Calculated properties

| Compound | System | Functional | Remark | ΔE_rxn [eV] |
|---|---|---|---|---|
| Si(001)/SiO2 interface, model 2 | Si dangling bond (backed by three Si, a centre of the Pb family) near the interface, 1.2 Å into the Si from interface 2, total charge 0, reaction: Si-H + H2O → Si-OH + H2 | RPBE | one path at one site in one model; not checked against measurements | -0.30 |
| a C dangling bond (backed by three Si) near the interface of SiO2 on the polar faces of 4H-SiC | 0.8 Å into the 4H-SiC from interface 2, the C face, (000-1), of 4H-SiC against SiO2, total charge 0, reaction: C• + H2 → C-H + H | RPBE | one path at one site in one model; the H2 is bound to the site; the released atom ends up bonded, not free; the start is hardly a minimum; the same calculation in HSE06 missed its lab check | -0.91 |